Simulation summary

At the PW6B95-D3(BJ)//ωB97X-D3(BJ) level, the reaction of Ni(CH2CHCH2)2 with HBr to form Ni(CH2CHCH2)Br and CH3CHCH2 in the gas phase (remark: the same calculation in ωB97M-V missed its lab check on transition metals' reaction enthalpies) shows an enthalpy of reaction at 298 K of -41.0 kJ/mol.
At the r2SCAN-D4//ωB97X-D3(BJ) level, the reaction of ZrF3I with HI to form ZrF2I2 and HF in the gas phase (remark: the same calculation in ωB97M-V missed its lab check on transition metals' reaction enthalpies) shows an enthalpy of reaction at 298 K of 40.9 kJ/mol.
At the ωB97M-V//ωB97X-D3(BJ) level, the reaction of WF6 with PH3 to form W(PH2)F5 and HF in the gas phase (remark: this method missed its lab check on transition metals' reaction enthalpies) shows an enthalpy of reaction at 298 K of 144.8 kJ/mol, a Gibbs free energy of reaction at 100 °C and 1 bar of 136.8 kJ/mol, a Gibbs free energy of reaction at 200 °C and 1 bar of 134.6 kJ/mol, a Gibbs free energy of reaction at 300 °C and 1 bar of 132.3 kJ/mol and a Gibbs free energy of reaction at 400 °C and 1 bar of 129.8 kJ/mol.
According to r2SCAN-D4//ωB97X-D3(BJ), the gas-phase ligand exchange MoHCp(CO)3 + Zn(C2H5)2 → Mo(C2H5)Cp(CO)3 + ZnH(C2H5) (remark: not checked against measurements) has an enthalpy of reaction at 298 K of 52.6 kJ/mol.
According to ωB97M-V//ωB97X-D3(BJ), the reaction of Ru(NH2)Cl3 with NH3 to form Ru(NH2)2Cl2 and HCl in the gas phase (remark: this method missed its lab check on transition metals' reaction enthalpies) has an enthalpy of reaction at 298 K of 6.5 kJ/mol, a Gibbs free energy of reaction at 100 °C and 1 bar of 11.5 kJ/mol, a Gibbs free energy of reaction at 200 °C and 1 bar of 12.5 kJ/mol, a Gibbs free energy of reaction at 300 °C and 1 bar of 13.4 kJ/mol and a Gibbs free energy of reaction at 400 °C and 1 bar of 14.0 kJ/mol.
At the PW6B95-D3(BJ)//ωB97X-D3(BJ) level, the gas-phase protonolysis of the In–Cp bond in CpIn by PH3, giving In(PH2) + CpH shows an enthalpy of reaction at 298 K of 108.8 kJ/mol.
At the ωB97M-V//ωB97X-D3(BJ) level, the reaction of Ta(CH3O)2(NH2)3 with NH3 to form Ta(CH3O)(NH2)4 and CH3OH in the gas phase (remark: this method missed its lab check on transition metals' reaction enthalpies) shows an enthalpy of reaction at 298 K of 82.5 kJ/mol, a Gibbs free energy of reaction at 100 °C and 1 bar of 75.0 kJ/mol, a Gibbs free energy of reaction at 200 °C and 1 bar of 72.1 kJ/mol, a Gibbs free energy of reaction at 300 °C and 1 bar of 69.0 kJ/mol and a Gibbs free energy of reaction at 400 °C and 1 bar of 65.7 kJ/mol.
According to PW6B95-D3(BJ)//ωB97X-D3(BJ), the gas-phase formation of WO2(SiCl3)Cl and HCl from WO2Cl2 and SiHCl3 by silylation (remark: not checked against measurements) has an enthalpy of reaction at 298 K of 119.7 kJ/mol.
According to ωB97M-V//ωB97X-D3(BJ), the reaction of Ti(CH3)Cl3 with HCOOH to form Ti(HCOO)Cl3 and CH4 in the gas phase (remark: this method missed its lab check on transition metals' reaction enthalpies) has an enthalpy of reaction at 298 K of -130.0 kJ/mol, a Gibbs free energy of reaction at 100 °C and 1 bar of -117.9 kJ/mol, a Gibbs free energy of reaction at 200 °C and 1 bar of -114.2 kJ/mol, a Gibbs free energy of reaction at 300 °C and 1 bar of -110.3 kJ/mol and a Gibbs free energy of reaction at 400 °C and 1 bar of -106.2 kJ/mol.
At the r2SCAN-D4//ωB97X-D3(BJ) level, the gas-phase protolysis TaI5 + HBr → TaBrI4 + HI (remark: the same calculation in ωB97M-V missed its lab check on transition metals' reaction enthalpies) shows an enthalpy of reaction at 298 K of -16.0 kJ/mol.
According to CCSD(T)//ωB97X-D3(BJ), the gas-phase ligand exchange ReF6 + SiH2Cl2 → ReClF5 + SiH2ClF (remark: not checked against measurements; strong spin-orbit coupling is left out) has an enthalpy of reaction at 298 K of -45.6 kJ/mol.
At the r2SCAN-D4//ωB97X-D3(BJ) level, the gas-phase formation of Zn(SiCl3)Cl and SiCl4 from ZnCl2 and Si2Cl6 by silylation (remark: not checked against measurements) shows an enthalpy of reaction at 298 K of -2.1 kJ/mol.
According to r2SCAN-D4//ωB97X-D3(BJ), the vapor-phase ligand metathesis of TaH2(CH3)Cl2 with SiH4 giving TaH3Cl2 and SiH3CH3 (remark: not checked against measurements) has an enthalpy of reaction at 298 K of 7.3 kJ/mol.
According to ωB97M-V//ωB97X-D3(BJ), the insertion reaction SiH(CH3)3 + SiCl2 → CH3Si(CH3)2SiHCl2 in the gas phase has an enthalpy of reaction at 298 K of -131.9 kJ/mol, a Gibbs free energy of reaction at 100 °C and 1 bar of -71.6 kJ/mol, a Gibbs free energy of reaction at 200 °C and 1 bar of -54.6 kJ/mol, a Gibbs free energy of reaction at 300 °C and 1 bar of -37.6 kJ/mol and a Gibbs free energy of reaction at 400 °C and 1 bar of -20.7 kJ/mol.
According to ωB97M-V//ωB97X-D3(BJ), the reaction of TaBr2F3 with HF to form TaBrF4 and HBr in the gas phase (remark: this method missed its lab check on transition metals' reaction enthalpies) has an enthalpy of reaction at 298 K of -37.7 kJ/mol, a Gibbs free energy of reaction at 100 °C and 1 bar of -39.9 kJ/mol, a Gibbs free energy of reaction at 200 °C and 1 bar of -40.6 kJ/mol, a Gibbs free energy of reaction at 300 °C and 1 bar of -41.3 kJ/mol and a Gibbs free energy of reaction at 400 °C and 1 bar of -42.0 kJ/mol.
At the PBE0-D3(BJ)//ωB97X-D3(BJ) level, the protolytic cleavage of a ligand from AlH(CH3)2 by CH3CH(CH3)OH yielding Al(CH3CH(CH3)O)(CH3)2 and H2 in the gas phase shows an enthalpy of reaction at 298 K of -126.7 kJ/mol.
At the r2SCAN-D4//ωB97X-D3(BJ) level, the reaction of SiH2Cl2 with PH3 to form PH2SiHCl2 and H2 in the gas phase shows an enthalpy of reaction at 298 K of -17.4 kJ/mol.
According to CCSD(T)//ωB97X-D3(BJ), the vapor-phase ligand metathesis of MoO2Cl2 with Ga(CH3)3 giving MoO2(CH3)Cl and Ga(CH3)2Cl (remark: not checked against measurements) has an enthalpy of reaction at 298 K of -26.0 kJ/mol.
At the r2SCAN-D4//ωB97X-D3(BJ) level, O + Sn(CH3)4 → OH + Sn(CH2)(CH3)3 (abstraction, gas phase) shows an enthalpy of reaction at 298 K of -24.9 kJ/mol.
According to PBE0-D3(BJ)//ωB97X-D3(BJ), the gas-phase addition W((CH3)3CN)2(N(CH3)2)2 + NH3 → W((CH3)3CNH)((CH3)3CN)(N(CH3)2)2(NH2) (remark: not checked against measurements) has an enthalpy of reaction at 298 K of 2.2 kJ/mol.
According to PW6B95-D3(BJ)//ωB97X-D3(BJ), the gas-phase protolysis WH(CH3O)Cp2 + CH3OH → W(CH3O)2Cp2 + H2 (remark: the same calculation in ωB97M-V missed its lab check on transition metals' reaction enthalpies) has an enthalpy of reaction at 298 K of -1.0 kJ/mol.
According to PBE0-D3(BJ)//ωB97X-D3(BJ), the vapor-phase ligand metathesis of TiHCl3 with AlH3 giving TiH2Cl2 and AlH2Cl (remark: not checked against measurements) has an enthalpy of reaction at 298 K of 35.6 kJ/mol.
According to ωB97M-V//ωB97X-D3(BJ), the gas-phase ligand exchange Ti(CH3)2Cp2 + Zn(C2H5)2 → Ti(C2H5)(CH3)Cp2 + Zn(C2H5)(CH3) (remark: not checked against measurements) has an enthalpy of reaction at 298 K of -8.4 kJ/mol, a Gibbs free energy of reaction at 100 °C and 1 bar of -8.7 kJ/mol, a Gibbs free energy of reaction at 200 °C and 1 bar of -9.0 kJ/mol, a Gibbs free energy of reaction at 300 °C and 1 bar of -9.3 kJ/mol and a Gibbs free energy of reaction at 400 °C and 1 bar of -9.6 kJ/mol.
At the r2SCAN-D4//ωB97X-D3(BJ) level, the formation of MoOCl3 and GeH3Cl from MoOCl4 and GeH3 via gas-phase abstraction (remark: the same calculation in ωB97M-V missed its lab check on transition metals' reaction enthalpies) shows an enthalpy of reaction at 298 K of -169.5 kJ/mol.
At the r2SCAN-D4//ωB97X-D3(BJ) level, the gas-phase ligand exchange ZrH3Cl + AlH3 → ZrH4 + AlH2Cl (remark: not checked against measurements) shows an enthalpy of reaction at 298 K of 63.4 kJ/mol.
According to PW6B95-D3(BJ)//ωB97X-D3(BJ), the gas-phase oxidative addition MoHCp(CO)2 + HI → MoH2CpI(CO)2 (remark: the same calculation in ωB97M-V missed its lab check on transition metals' reaction enthalpies) has an enthalpy of reaction at 298 K of -157.5 kJ/mol.
At the CCSD(T)//ωB97X-D3(BJ) level, the gas-phase ligand exchange Al(C2H5)3 + SiCl(CH3)3 → Al(C2H5)2Cl + Si(CH2CH3)(CH3)3 (remark: not checked against measurements) shows an enthalpy of reaction at 298 K of -70.3 kJ/mol.
According to CCSD(T)//PBE0-D3(BJ), the gas-phase reaction CH3CH2NH2 → CH2NH2 + CH3 (remark: not checked against measurements) has a reaction enthalpy at 298 K of 342.9 kJ/mol.
According to ωB97M-V//ωB97X-D3(BJ), the gas-phase protolysis Ru(MeCp)2 + HI → Ru(MeCp)I + MeCpH (MeCpH: 1-methylcyclopentadiene) (remark: this method missed its lab check on transition metals' reaction enthalpies) has an enthalpy of reaction at 298 K of 173.6 kJ/mol, a Gibbs free energy of reaction at 100 °C and 1 bar of 145.8 kJ/mol, a Gibbs free energy of reaction at 200 °C and 1 bar of 139.0 kJ/mol, a Gibbs free energy of reaction at 300 °C and 1 bar of 132.3 kJ/mol and a Gibbs free energy of reaction at 400 °C and 1 bar of 125.9 kJ/mol.
At the PW6B95-D3(BJ)//ωB97X-D3(BJ) level, the reaction of Si(OCH3)4 with HI to form SiI(OCH3)3 and CH3OH in the gas phase shows an enthalpy of reaction at 298 K of 26.6 kJ/mol.
According to PW6B95-D3(BJ)//ωB97X-D3(BJ), the gas-phase abstraction SiH(N(CH3)2)3 + O → SiH(N(CH2)(CH3))(N(CH3)2)2 + OH has an enthalpy of reaction at 298 K of -52.6 kJ/mol.
According to ωB97M-V//ωB97X-D3(BJ), the gas-phase protolysis Nb(CH3O)2Cl3 + CH3OH → Nb(CH3O)3Cl2 + HCl (remark: this method missed its lab check on transition metals' reaction enthalpies) has an enthalpy of reaction at 298 K of -11.4 kJ/mol, a Gibbs free energy of reaction at 100 °C and 1 bar of -5.8 kJ/mol, a Gibbs free energy of reaction at 200 °C and 1 bar of -4.0 kJ/mol, a Gibbs free energy of reaction at 300 °C and 1 bar of -2.3 kJ/mol and a Gibbs free energy of reaction at 400 °C and 1 bar of -0.7 kJ/mol.